Ge(100)-(2×1), with one OH and one H on each dimer, and every OH on the same side of the row, F atom (in ClF, which has no bond to the surface; bonded to Cl; accepting an H bond from O) of reacted ClF3 (split into ClF (with no bond to the surface) and 2 × F (on Ge)), coverage 0.78 per nm²
functional: PBEsol ΔSCF on r²SCAN+rVV10 geometries
remark: not checked against measurements; other products may be lower; less sure, as electrons probably drifted into a level that the hole pulls down; a charge-transfer final state, so the main line may lie higher
F 1s CLS relative to gas-phase ClF3 (F bonded to Cl, averaged over 3 atoms): -3.69 eV

bare monoclinic HfO2(-111), F atom (in C4F5; bonded to C; F-C 1.30 Å; one of 2 alike) of reacted hexafluorobutadiene (split into C4F5 (on Hf and O) and F (on Hf)), coverage 0.76 per nm²
functional: HSE06 ΔSCF on r²SCAN+rVV10 geometries
remark: not checked against measurements; other products may be lower
F 1s core-level shift vs. gas-phase C4F6 (F bonded to C, F–C bond length 1.31 Å): -1.15 eV

clean bixbyite In2O3(111) surface, F atom (in F5W; bonded to W, and to In of the surface; one of 2 alike) of reacted WF6 (split into F5W (on In and O) and F (on In)), coverage 0.56 × 10¹⁴ cm⁻²
functional: r²SCAN ΔSCF on r²SCAN+rVV10 geometries
remark: not checked against measurements; other products may be lower
F 1s core-level shift (CLS) from the line of F bound to W in gas-phase WF6: -2.14 eV
initial-state contribution to the F 1s core-level shift relative to F bonded to W in gas-phase WF6: -0.94 eV
core-hole screening part of the F 1s CLS relative to F bonded to W in an isolated WF6 molecule: -1.20 eV

GaN(10-10), with one NH2 on each top Ga and one H on each top N, F atom (no bond to the surface; accepting 3 H bonds from N) of reacted HF (split into F (with no bond to the surface) and H (on N)), coverage 1.01 per nm²
functional: r²SCAN ΔSCF on r²SCAN+rVV10 geometries
remark: not checked against measurements; other products may be lower
F 1s core-level shift (CLS) from the line of F bound to H in gas-phase HF: -7.52 eV
initial-state contribution to the F 1s core-level shift relative to F bonded to H in gas-phase HF: -3.74 eV
core-hole screening part of the F 1s CLS relative to F bonded to H in an isolated HF molecule: -3.78 eV

β-Si3N4(0001) (6.0 NH2/nm², 6.0 NH/nm²), F atom (bonded to N of the surface) of reacted ClF3 (split into ClF2 (with no bond to the surface) and F (on N)), coverage 0.67 × 10¹⁴ cm⁻²
functional: r²SCAN ΔSCF on r²SCAN+rVV10 geometries
remark: not checked against measurements; other products may be lower; less sure, as electrons probably drifted into a level that the hole pulls down
F 1s CLS relative to gas-phase ClF3 (F bonded to Cl, averaged over 3 atoms): -2.39 eV
fluorine 1s shift, final-state (screening) part, relative to F bonded to Cl in gaseous ClF3, averaged over 3 such atoms: -1.73 eV

clean Cu2O(111), F atom (bonded to Cu of the surface) of reacted HF (split into F (on Cu) and H (on O)), coverage 0.81 × 10¹⁴ cm⁻²
functional: PBEsol ΔSCF on r²SCAN+rVV10 geometries
remark: not checked against measurements; another termination may be more stable; the surface is metastable, as it has a lower form; includes a rearrangement of the slab; other products may be lower
F 1s core-level shift (CLS) from the line of F bound to H in gas-phase HF: -6.18 eV

bare Pt(111), F atom (in F5Mo; bonded to Mo; one of 5 alike) of the adsorbed product of the step MoF6 → MoF5* + F*, coverage 0.94 per nm²
functional: r²SCAN ΔSCF on r²SCAN+rVV10 geometries
remark: not checked against measurements; the program warned about the relaxation's electronic state; the product may have lower forms; a charge-transfer final state, so the main line may lie higher
F 1s binding energy shift relative to F bonded to Mo in gas-phase MoF6 (work function of the adsorbate-free surface added): -4.16 eV
F 1s BE shift due to final-state effects, referenced to F bound to Mo in MoF6 vapor (WF of the adsorbate-free surface added to the BE): -2.77 eV

rhombohedral perovskite AlLaO3, Sr_La–F_O complex, charge 0, atom: F with 2 Al at 2.01 to 2.02 Å, 1 Sr at 2.54 Å and 3 La at 2.75 to 2.91 Å, part of the defect
functional: r²SCAN ΔSCF
remark: such values missed their lab check, which had only other elements
F 1s core-level shift with respect to F_O in the +1 charge state: -0.22 eV
F 1s initial-state CLS vs. F_O (q = +1): -0.28 eV
final-state screening term in ΔEB(F 1s) relative to F_O(q = +1): 0.06 eV

amorphous Al2O3 with a surface OH density of 7.2 nm⁻², F atom (bonded to Ta; one of 4 alike) of intact adsorbed TaF5, coverage 0.90 × 10¹⁴ cm⁻²
functional: r²SCAN ΔSCF on r²SCAN+rVV10 geometries
remark: not checked against measurements; one small patch, and a learned potential made the glass; the surface is metastable, as it has a lower form; a bond of the surface opens
F 1s CLS relative to gas-phase TaF5 (F bonded to Ta, averaged over 5 atoms): -3.56 eV
initial-state contribution to the F 1s core-level shift relative to F bonded to Ta in gaseous TaF5, a mean over 5 such atoms: -2.51 eV
fluorine 1s shift, final-state (screening) part, relative to F bonded to Ta in gaseous TaF5, averaged over 5 such atoms: -1.05 eV

CaF2 [Fm-3m], La on Ca's site next to interstitial F, charge 0, atom: F with 3 Ca at 2.38 to 2.42 Å and 1 La at 2.46 Å, 2.5 Å from the defect
functional: PBEsol ΔSCF on r²SCAN geometries
remark: such values missed their lab check, which had only other elements
F 1s core-level shift relative to the perfect crystal: 0.26 eV

H_fcc/Ru(0001) at θ_H = 1, F atom (bonded to Ru of the surface; F-surface Ru 2.01 Å) of reacted ClF3 (split into ClF2 (on Ru) and F (on Ru)), coverage 0.99 × 10¹⁴ cm⁻²
functional: RPBE ΔSCF on r²SCAN+rVV10 geometries
remark: not checked against measurements; other products may be lower
ΔEB(F 1s) + Φ(adsorbate-free surface), relative to the average over 3 F bonded to Cl in gaseous ClF3: -6.19 eV

TiO2(001) (anatase, hydroxylated, terminal OH at 4.7 nm⁻²), F atom (bonded to Hf) of intact adsorbed HfF4, coverage 0.78 × 10¹⁴ cm⁻²
functional: PBEsol ΔSCF on r²SCAN+rVV10 geometries
remark: not checked against measurements; the real surface's full reconstruction is left out
F 1s core-level shift (CLS) from the line of F bound to Hf in gas-phase HfF4: -2.93 eV

(110) surface of molybdenum with a 2×1 superstructure of oxygen in threefold hollows at half-monolayer coverage, F atom (bonded to 3 Mo of the surface; one of 2 alike) of reacted ClF3 (split into Cl (on Mo) and 3 × F (on Mo)), coverage 0.89 × 10¹⁴ cm⁻²
functional: RPBE ΔSCF on r²SCAN+rVV10 geometries
remark: not checked against measurements; other products may be lower
ΔEB(F 1s) + Φ(adsorbate-free surface), relative to the average over 3 F bonded to Cl in gaseous ClF3: -3.62 eV

4H-SiC [P6_3mc], Ge_Si–F_C complex, 4H polytype, charge -1, on the C site with 4 Si at 1.88 to 1.90 Å and the Si site with 4 C at 1.88 to 1.89 Å, atom: F with 1 Si at 1.64 Å, part of the defect
functional: r²SCAN ΔSCF
remark: such values missed their lab check, which had only other elements
F 1s core-level shift with respect to F_C in the +1 charge state: -1.85 eV
F 1s initial-state CLS vs. F_C (q = +1): -1.90 eV
final-state screening term in ΔEB(F 1s) relative to F_C(q = +1): 0.05 eV

wurtzite ZnO [P63mc], Ag on Zn's site next to F on O's site, charge 0, atom: F with 3 Zn at 2.07 to 2.09 Å and 1 Ag at 2.55 Å, part of the defect
functional: r²SCAN ΔSCF
remark: such values missed their lab check, which had only other elements
F 1s core-level shift with respect to F_O in the +1 charge state: -0.64 eV
F 1s initial-state CLS vs. F_O (q = +1): -0.69 eV
final-state screening term in ΔEB(F 1s) relative to F_O(q = +1): 0.05 eV